Computed values

* MgW2CoP4 (P-6m2, no. 187): r2SCAN+rVV10 density ρ 8.16 g cm⁻³, decomposition energy (negative if stable) 124 meV per atom, energy of cohesion 5.15 eV per atom, Fermi-level density of states 0.31 per eV per atom
* Mg2CrBi (P2/m, no. 10): r2SCAN+rVV10 density ρ 5.51 g cm⁻³, decomposition energy (negative if stable) 89 meV per atom, energy of cohesion 2.59 eV per atom, Fermi-level density of states 0.20 per eV per atom
* MoSbS4 (P-1, no. 2): r2SCAN+rVV10 density ρ 4.26 g cm⁻³, decomposition energy (negative if stable) 42 meV per atom, energy of cohesion 4.10 eV per atom
* Be2V(PO4)2 (P2_1/c, no. 14): r2SCAN+U density ρ 3.18 g cm⁻³, decomposition energy (negative if stable) 30 meV per atom
* KPtTe3 (P2_1/c, no. 14), no spin: r2SCAN density ρ 6.29 g cm⁻³, energy of cohesion 3.28 eV per atom, Fermi-level density of states 0.086 per eV per atom
* ZnWN2 (P6_3mc, no. 186): r2SCAN density ρ 10.96 g cm⁻³, energy of cohesion 5.18 eV per atom
* TiNi3 (R-3m, no. 166): r2SCAN density ρ 8.16 g cm⁻³, decomposition energy (negative if stable) -93 meV per atom, energy of cohesion 5.12 eV per atom, Fermi-level density of states 0.24 per eV per atom
* Bi4O7 (P-1, no. 2): r2SCAN density ρ 9.14 g cm⁻³, decomposition energy (negative if stable) -14 meV per atom, energy of cohesion 3.80 eV per atom